DFT results

At the WC level, Au$_{2}$CuTeS$_{3}$I (Cm) shows a calculated direct gap E$_{g}$,dir of 0.692 eV. At the DFT-PBEsol level, GeC (Pmma) shows a cell volume per atom of 12.2 A^3/atom.